First-principles data

With DFT-HSE06, we obtain for H at an interstitial site in amorphous InGaZnO4 formed by cooling at 3 K/ps (168-atom model no. 7) (remark: a learned potential made the glass; not checked against measurements; the RPA puts such levels lower in energy) a depth of the (+1/-1) level below the conduction band edge with each charge state at its most stable site and only the hydride counted at -1 of -0.73 eV and an energy separation EC − ET for the +1/-1 transition between the lowest-energy sites of the two charge states of -0.45 eV. Calculations on interstitial O in amorphous Ga-Zn oxide (Ga:Zn = 1:5) (at a site where it rests at charge 0 as a peroxide ion, with O bonded to Zn at 1.94 Å, Zn at 2.00 Å, and O bonded to Zn at 1.96 Å, Zn at 1.97 Å) with DD-PBE0 (remark: a learned potential made the glass; not checked against measurements, and a related check on crystals missed; a single hole may be bound too weakly; one site in one model) yield a transition level ε(0/−) measured down from the CBM of 1.27 eV, a transition level ε(−/2−) measured down from the CBM of 1.91 eV, a transition level ε(0/−) measured from the VBM of 2.38 eV and a transition level ε(−/2−) measured from the VBM of 1.74 eV.